porous OSG low-k dielectric (SiCOH) with Si:CH3 = 3:2 (represented by Si27C18O45H54), reaction Si-CH3 + HCl → Si-Cl + CH4 of one molecule with one Si-CH3 bond, at one 1.84 Å bond picked for a low transition state, with the attacked Si bonded to O at 1.61, O at 1.63, O at 1.63 and C at 1.84 Å, and the leaving C to 3 H and 1 Si at angles of 111°, 111° and 112° to the bond, in the product
functional: r2SCAN+rVV10
remark: the glass is a bond-switching model
Bader charge of the attacked Si: 3.20 e
Bader charge of the molecule's Cl: -0.77 e

a-In–Ga–Zn–O with cation ratio In:Ga:Zn = 2:1:2, In atom (bonded to 6 O at 2.10 to 2.36 Å), defect-free, melt-quenched sample 4
functional: LAK on r2SCAN geometries
remark: such values missed their lab check, which had only other elements; a learned potential made the glass
quadrupole coupling C_Q of ¹¹⁵In: -212 MHz

a-In–Ga–Zn–O with cation ratio In:Ga:Zn = 1:3:6, O atom (bonded to 1 In, 2 Ga and 1 Zn; 2.72 Å from the defect) at interstitial H (charge -1; as a hydroxyl; nearest metals Ga at 2.4 Å, Zn at 2.5 Å, Zn at 2.6 Å, Zn at 2.7 Å and Ga at 2.9 Å)
functional: r2SCAN
remark: such values missed their lab check; a learned potential made the glass; metals trap two of the electrons, and in HSE06 such forms are almost never as stable as charge +1; includes a lasting rearrangement of the glass
quadrupole coupling C_Q of ¹⁷O: -2.46 MHz
field-gradient asymmetry η: 0.57

an adlayer of C6H6 on Ru(0001), 1.02 nm² cell
functional: rev-vdW-DF2
work function (1.0 per nm²): 4.29 eV
mean Bader charge per adsorbate (1.0 per nm²): -0.34 e
work function (2.0 per nm²): 3.84 eV
mean Bader charge per adsorbate (2.0 per nm²): -0.49 e
work function (2.9 per nm²): 3.55 eV
mean Bader charge per adsorbate (2.9 per nm²): -0.56 e

metal-ferroelectric-metal stack of (001)-oriented P4mm BaTiO3 and Pt(001) electrodes at zero bias, monodomain ferroelectric of 17 cation planes with BaO terminations, biaxially strained by -2%, fcc platinum epitaxially strained to it, atomically sharp interfaces
functional: r2SCAN+rVV10
remark: not checked against measurements
out-of-plane zero-field polarization of the structure in the film's middle: 48.1 μC/cm²
electric displacement field in the film's middle: 48.7 μC/cm²
out-of-plane strain in the film's middle (relative to the bulk at the same in-plane lattice): 0.4 %
mean out-of-plane polar cation-anion offset in the bulk: 0.20 Å

a-In–Ga–Zn–O with cation ratio In:Ga:Zn = 1:4:1, Ga atom (bonded to 4 O; 2.46 Å from the defect) at interstitial H (charge -1; as a hydroxyl; nearest metals Ga at 2.4 Å, Ga at 2.4 Å, Ga at 2.5 Å, In at 2.7 Å and In at 2.9 Å)
functional: r2SCAN
remark: such values missed their lab check; a learned potential made the glass; metals trap two of the electrons, and in HSE06 such forms are almost never as stable as charge +1; includes a lasting rearrangement of the glass; the sign means little, as η is near 1
quadrupole coupling C_Q of ⁷¹Ga: 14.6 MHz
field-gradient asymmetry η: 0.98

aqueous cleavage of the Si-O bond of SiH2(SiH3)-OH (a cluster model of silicon) by HF2⁻, 3 additional explicit water molecules, 1 M etchant, associative mechanism
functional: ωB97M-V/SMD//B3LYP-D4
remark: this method missed its lab check
electronic energy of the reactant complex relative to the separated reactants: -33.9 kJ/mol
electronic energy of the first transition state relative to the separated reactants (Si-F forms): -9.0 kJ/mol
electronic energy of the intermediate relative to the separated reactants (adduct): -29.6 kJ/mol
electronic energy of the second transition state relative to the separated reactants (Si-O breaks and 2 H transfers): -9.5 kJ/mol
electronic energy of the product complex relative to the separated reactants: -70.1 kJ/mol

non-crystalline SiO2 with free OH at an areal density of 1.4 nm⁻², etch step (*O)SiF3 + HF(g) + H2O(g) → *OH + H2O(g) + SiF4(g) (HF breaking the last Si-O back bond, with H2O as the proton's relay; once the site has reacted with 2 HF), at the Si atom initially coordinated to three F at 1.56, 1.57 and 1.58 Å and one O at 1.59 Å, breaking the 1.59 Å bond, 1.45 nm² supercell
functional: r2SCAN+rVV10
remark: not checked against measurements; a lower adsorbed state, with the proton already passed, may exist; one patch of a glass that a learned potential made; one site of one small amorphous model; the surface is metastable, as it has a lower form
co-adsorption energy of both molecules before reaction (negative if bound): -1.78 eV

the transition state in the aqueous cleavage of the Ti-N bond of Ti(OH)3-NHTi(OH)3 (a cluster model of the oxidised surface of a nitride of Ti) by water (helped by NH3), 3 further explicit waters, etchant at 1 mol/L, hydrolysis; at this point: Ti-N breaks
functional: ωB97M-V/SMD//B3LYP-D4
Ti-N Wiberg bond order (bond to the leaving group): 0.07
intrinsic atomic orbital charge on the central Ti: 1.51 e
intrinsic atomic orbital charge on the leaving N: -0.93 e

reaction Ru(tmm)(CO)* → Ru(CO)* + tmm* on Ru/Si-terminated CsCl-type RuSi(110), tmm: trimethylenemethane
functional: rev-vdW-DF2
remark: the barrier may be too low, as DFT didn't follow the whole path; DFT didn't follow the whole path
Ru-C distance in the transition state (breaking bond): 3.58 Å
magnitude of the transition state's imaginary frequency (rigid slab): 31 cm-1
net Bader charge on the adsorbate in the transition state: -1.36 e
zero-point correction to the forward barrier: -0.06 eV

dissociation of adsorbed CH3C(NH)NH2 into adsorbed CH3C(N)NH2 and H on the Al/Co-terminated CoAl(110) surface
functional: harmonic transition-state theory on rev-vdW-DF2
remark: this method missed its lab check on barriers
log10 of the forward rate constant in s⁻¹ (200 °C): 9.8
log10 of the forward rate constant in s⁻¹ (300 °C): 10.4
log10 of the forward rate constant in s⁻¹ (400 °C): 10.9
log10 of the backward rate constant in s⁻¹ (300 °C, per site at unit coverages): 1.1
log10 of the reaction probability per collision from the gas (300 °C): 0.0

Si adatom on CaSi2(0001) (R-3m phase, Si-terminated), bulk-truncated surface, most stable termination
functional: PBEsol + transition-state theory with r2SCAN vibrations
remark: the same calculation in r2SCAN missed its lab check on pure metals' adatoms; this ideal face wouldn't be stable in equilibrium
log10 of the defect's own diffusion coefficient in cm²/s at 300 °C: -9.6

tetragonal HfO2 (P42/nmc) with cation sites 12.5% occupied by P and 3.12% vacant as charge compensation, σ = 0, single SQS configuration, Hf27P4O64
functional: r2SCAN+rVV10
remark: not checked against measurements; the tetragonal cell is distorted, and is tetragonal only on average
shortest edge of the pseudocubic cell: 4.984 Å
middle edge of the pseudocubic cell: 5.020 Å
longest edge of the pseudocubic cell: 5.299 Å

P_Si in CoSi2(110) (Co/Si-terminated, site depth 1.9 Å)
functional: rev-vdW-DF2
height of P above the clean surface's top atoms: -1.88 Å
displacement of P from the lattice site: 0.02 Å
distance from P to the nearest Co: 2.20 Å
Bader charge of P: -0.21 e
largest displacement of a host atom: 0.12 Å

InGaZnO4 quenched into the amorphous state at 3 K ps⁻¹, Zn atom (bonded to 4 O; 3.85 Å from the defect) at interstitial H (charge +1; as a hydroxyl; nearest metals Zn at 2.4 Å, Zn at 2.5 Å, In at 2.7 Å, Ga at 2.7 Å and Zn at 2.8 Å)
functional: r2SCAN
remark: not checked against measurements; a learned potential made the glass; includes a lasting rearrangement of the glass; without the cell's charged background, about 0.2 eV higher per unit of positive charge; with the core hole its sign may differ
initial-state Zn 1s binding-energy shift (relative to its element's mean in the defect-free film): -0.01 eV
initial-state Zn 1s binding-energy shift (relative to the same atom without the defect): -0.02 eV

uncovered amorphous HfO2 surface, etch step CF4(g) → CF3 (on 1 O) + F (on 1 Hf) (CF4 breaking its C-F bond), surface unit cell of 1.19 nm²
functional: HSE06-D3(BJ)//r2SCAN+rVV10
remark: not checked against measurements; one patch of a glass that a learned potential made
activation barrier (from the adsorbed state): 1.92 eV
transition-state energy (relative to the separated reactants): 1.58 eV
reverse barrier: 3.60 eV
overall barrier (largest rise from any state to a later one): 1.92 eV

I2 stacking fault on (0001) in a random wurtzite Al0.833Sc0.167N alloy, local composition same as the bulk alloy (unsegregated)
functional: r2SCAN
remark: this method missed its lab check
fault energy: 333 mJ/m²

the gas-phase ion-pair formation e⁻ + As(tBu) → As⁻ + tBu⁺ + e⁻
functional: r2SCAN-D4//ωB97X-D3(BJ)
remark: not checked against measurements
thermochemical threshold energy at 0 K: 7.87 eV

gaseous AlH(OiPr)⁻, singlet, anion of: hydrido(isopropoxo)aluminium
functional: ωB97X-D3(BJ)
Hirshfeld charge on the Al atom: -0.26 e
Hirshfeld charge on the lone H on the central Al: -0.27 e
Hirshfeld charge on the isopropoxo ligand: -0.46 e

the 180° domain wall on (31-40) in wurtzite ZnO, an IDB* with a kink every 3½ cells, whose step moves those kinks, at +4% biaxial strain across the polar axis
functional: PBEsol
remark: not checked against measurements
wall energy: 131.1 mJ/m²
barrier for the whole wall to move one step: 32.9 mJ/m²
change in polarization across the wall: 137.0 μC/cm²

free-standing 1T-SnS2 monolayer with Bi at the Sn site
functional: rev-vdW-DF2
remark: such values missed their lab check
transition level above valence band (0/-1): 0.82 eV
transition level below conduction band (0/-1): 0.66 eV
transition level relative to the vacuum level (0/-1): -6.12 eV

InH⁺ formation from gas-phase InHCl (e⁻ + InHCl → InH⁺ + Cl + 2e⁻)
functional: PBE0-D3(BJ)//ωB97X-D3(BJ)
remark: not checked against measurements
thermochemical threshold energy at 0 K: 10.70 eV

Ca–In pair (neutral atoms, isolated), lowest state found, head-on (180° c.m. scattering), c.m. energies
functional: scalar-relativistic ωB97M-V
remark: not checked against measurements
distance of closest approach (at 1000 eV): 0.600 Å
distance of closest approach (at 3000 eV): 0.4082 Å

ZrO2 glass, one H2 molecule, bottleneck of one cell, ring = 4 Zr + 4 O, d(bottleneck center–nearest atom) = 1.66 Å in the unperturbed host, guest–host d_min = 1.57 Å for H···O
functional: r2SCAN+rVV10
remark: a learned potential made the glass; for the intact gas, which may also react with the glass
length of the hop over the barrier: 5.3 Å
largest net move of an atom of the glass in the hop over the barrier: 0.3 Å
barrier of that single hop from its shallower side (at coarser settings): 1.09 eV
barrier of that single hop from its deeper side (at coarser settings): 1.51 eV